DFT results

Calculations on SrCa3S4 (space group Cmmm) with r²SCAN yield a S a-axis RMS displacement at 298 K of 0.088 angstrom, a r.m.s. amplitude of vibration of sulfur parallel to the b axis at 298 K of 0.088 angstrom and a root-mean-square displacement of sulfur along the c axis at 298 K of 0.088 angstrom.
Calculations on BaAu2SiSe3S (space group P1) with r2SCAN and r2SCAN+rVV10 (remark: signs depend on the cell's orientation) yield an electrooptic constant r63 of 0.39 pm/V, an electrooptic constant r32 of -0.37 pm/V, an electrooptic constant r13 of 0.37 pm/V, an electrooptic constant r42 of -0.34 pm/V, an electrooptic constant r51 of -0.34 pm/V and an electrooptic constant r33 of 0.32 pm/V.
Calculations on electrons in rock-salt scandium mononitride (space group #225) with HSE06 + spin-orbit coupling yield a S (900 K, doping 1e+18 cm⁻³) of -530 μV K⁻¹, a S (900 K, doping 1e+19 cm⁻³) of -400 μV K⁻¹, a S (900 K, doping 1e+20 cm⁻³) of -211 μV K⁻¹ and a S (900 K, doping 1e+21 cm⁻³) of -70 μV K⁻¹.
With PBEsol + spin-orbit coupling, we obtain for Ti₄AuInN₂ (space group #187) an electrical resistivity along the a axis at 300 K of 38 μΩ-cm and a ρ (I ∥ c) at 300 K of 57 μΩ-cm.
Calculations on NH4Al(CO3)(OH)2 (space group Pnma) with r2SCAN+rVV10 and r2SCAN yield a frequency of the most intense Raman mode of 3561 cm^-1, an area percentage of the strongest Raman peak of 18, a scattering efficiency of the strongest Raman-active phonon of 59 ×10⁻⁹ per cm per sr, a differential Raman cross section per unit volume summed over all lines of 330 ×10⁻⁹ per cm per sr and an average electronic contribution to the dielectric constant of 2.46.
Calculations on CIPS (copper indium thiophosphate) with r2SCAN and r2SCAN+rVV10 yield an index of refraction for z polarization of 2.165, a refractive index for light polarized along the b axis of 2.699 and a refractive index for polarisation parallel to the a-axis of 2.706.
With r2SCAN+rVV10, we obtain for GaAlTe₂ (space group #187) a mean on-site interatomic force constant (IFC) for Ga of 132 N/m, a mean on-site interatomic force constant (IFC) for Al of 132 N/m and a mean on-site interatomic force constant (IFC) for Te of 111 N/m.
With r²SCAN, we obtain for PbTeF₆ (space group #14) a maximum phonon frequency of 630 cm^-1, a zone-center wavenumber ν_LO of the highest longitudinal mode of 630 cm^-1, a ⟨ω_ph⟩ of 230 cm^-1, a Θ_D from the first moment of the phonon DOS of 441 K, a largest gap in the vibrational density of states (VDOS) of 44 cm^-1 and a vibrational zero-point energy of 42.8 meV per atom.
With r²SCAN, we obtain for gallium vanadate (GaVO₄) (space group #82) an ε_s of 5.
Calculations on Ba₂LaAlTe₅ (space group #36) (at 300 K) with r2SCAN+rVV10 yield an upper cut-off frequency enclosing 50% of the integrated spectral thermal conductivity κ(ω) for 100 nm grains of 38 cm^-1 and an upper cut-off frequency enclosing 90% of the integrated spectral thermal conductivity κ(ω) for 100 nm grains of 102 cm^-1.
Calculations on magnesium scandium sulfide thiospinel (at 300 K) with r²SCAN yield an upper cut-off frequency enclosing 50% of the integrated spectral thermal conductivity κ(ω) for 100 nm grains of 76 cm^-1 and an upper cut-off frequency enclosing 90% of the integrated spectral thermal conductivity κ(ω) for 100 nm grains of 243 cm^-1.
With r²SCAN, we obtain for lanthanum orthotellurate (La₂TeO₆) (space group #19) (remark: without LO-TO splitting) a highest-frequency Γ mode without LO–TO splitting of 723 cm^-1.
With r²SCAN, we obtain for iron trigallide (FeGa₃) (space group #136) an electron-phonon contribution to the band gap temperature coefficient at 300 K (fixed lattice) of -0.40 meV/K, an explicit (electron-phonon) part of the zero-point shift of E_g of -77 meV and an electron-phonon renormalization of the band gap at 300 K (fixed lattice) of -158 meV.
With r2SCAN+rVV10, we obtain for BaSrAs₂ (space group #189) (remark: without LO-TO splitting) a highest-frequency Γ mode without LO–TO splitting of 262 cm^-1.
With r2SCAN + spin-orbit coupling, we obtain for holes in Cd4Te3Se (space group R3m) (remark: The undoped crystal's own electrons and holes change the coefficient by 10 μV/K or more up to 10¹⁹ per cm³ at 900 K, and the second set's often at heavier doping and lower temperature too. Those values hang on the gap, and on giving electrons and holes the same relaxation time. r2SCAN usually makes a gap too narrow. HSE06 gives these bands a gap of 0.91 eV) a S (900 K, doping 1e+18 cm⁻³) of 88 μV K⁻¹, a S (900 K, doping 1e+19 cm⁻³) of 364 μV K⁻¹, a S (900 K, doping 1e+20 cm⁻³) of 203 μV K⁻¹ and a S (900 K, doping 1e+21 cm⁻³) of 93 μV K⁻¹.
Calculations on Ag₆TiF₁₂ (space group #148) with r²SCAN yield an atomic volume of 15 Å3/atom.